Simulation summary

According to DFT (r2SCAN), Li2MgS2 in P4_2/mcm has a volume per atom of 20.3 Å3/atom.